Calculated properties

* Hf5S2Se6Te2 [P3m1], +1.2% biaxial strain in the (0001) plane: r2SCAN+D3(BJ) density of states within about 0.4 eV of the Fermi energy 0.163 states/eV per atom, total energy per atom referenced to zero strain 2.917 meV per atom, mean in-plane stress (negative in compression) 1.568 GPa